Calculated properties

Within DD-r2SCAN, Rh on Si's site in zinc-blende SiGe [F-43m] (an ordered alloy, in its lowest form at each charge) (remark: the same atoms are lower as another defect; not checked against measurements) is found to have a relaxation volume (charge 0) of -1.1 Å³, a slope of the formation energy with tensile biaxial strain in the (001) plane (charge 0, minimum over orientations) of -32 meV/%, a slope of the formation energy with tensile biaxial strain in the (001) plane (charge 0, maximum over orientations) of 28 meV/%, a slope of the formation energy with tensile strain under uniaxial stress along [110] (charge 0, minimum over orientations) of -61 meV/% and a slope of the formation energy with tensile strain under uniaxial stress along [110] (charge 0, maximum over orientations) of 30 meV/%.

Within GGA-PBEsol, Si at a substitutional site in Cu (remark: this method missed its lab check) is found to have a relaxation volume of 0.8 Å³, a slope of the formation energy with tensile biaxial strain in the (111) plane of -11 meV/% and a slope of the formation energy with tensile strain under uniaxial stress along [100] of -2 meV/%.

Within GGA-PBEsol, the Cl interstitial in monoclinic Ga₂O₃ (in the lowest form on its migration path) (remark: a rival form or path lies close; not checked against measurements) is found to have a relaxation volume (charge +1, Fermi level at the valence band top) of 19.2 Å³ and a relaxation volume (charge +1, Fermi level at the conduction band bottom) of 26.5 Å³.

Within r²SCAN, a vacancy of Hf in monoclinic HfO2 [P21/c] (in its lowest form at each charge) (remark: a doubtful state; not checked against measurements) is found to have a relaxation volume (charge -4, Fermi level at the valence band top) of 10.9 Å³, a relaxation volume (charge -4, Fermi level at the conduction band bottom) of 7.4 Å³, a slope of the formation energy with tensile biaxial strain in the (001) plane (charge -4, Fermi level at the valence band top) of -259 meV/% and a slope of the formation energy with tensile strain under uniaxial stress along [100] (charge -4, Fermi level at the valence band top) of -201 meV/%.

Mn on the Si site in Si₂N₂O [Cmc2₁] (in its lowest form at each charge) was studied in HSE06 (remark: not checked against measurements), where its relaxation volume (charge -1, Fermi level at the valence band top) equals 10.1 Å³ and its relaxation volume (charge -1, Fermi level at the conduction band bottom) equals 0.8 Å³.

Within GGA-PBEsol, Al on the Si site in fluorite-type CoSi₂ [Fm-3m] (remark: not checked against measurements) is found to have a relaxation volume of 3.0 Å³, a slope of the formation energy with tensile biaxial strain in the (001) plane of -29 meV/% and a slope of the formation energy with tensile strain under uniaxial stress along [100] of -9 meV/%.

The Fe interstitial in Ge (in its lowest form at each charge) was studied in DD-r2SCAN, where its relaxation volume (charge +1, Fermi level at the valence band top) equals 9.2 Å³, its relaxation volume (charge +1, Fermi level at the conduction band bottom) equals 17.0 Å³, its slope of the formation energy with tensile biaxial strain in the (001) plane (charge +1, Fermi level at the valence band top) equals -55 meV/%, its slope of the formation energy with tensile strain under uniaxial stress along [110] (charge +1, Fermi level at the valence band top, minimum over orientations) equals -31 meV/% and its slope of the formation energy with tensile strain under uniaxial stress along [110] (charge +1, Fermi level at the valence band top, maximum over orientations) equals -23 meV/%.

Within r²SCAN, a defect pair of N on the O site and N on the O site in anatase TiO₂ [I4₁/amd] (in its lowest form at each charge) (remark: not checked against measurements) is found to have a relaxation volume (charge +2, Fermi level at the valence band top) of 12.5 Å³, a relaxation volume (charge +2, Fermi level at the conduction band bottom) of 11.4 Å³, a slope of the formation energy with tensile biaxial strain in the (001) plane (charge +2, Fermi level at the valence band top) of -52 meV/%, a slope of the formation energy with tensile strain under uniaxial stress along [100] (charge +2, Fermi level at the valence band top, minimum over orientations) of -98 meV/% and a slope of the formation energy with tensile strain under uniaxial stress along [100] (charge +2, Fermi level at the valence band top, maximum over orientations) of 55 meV/%.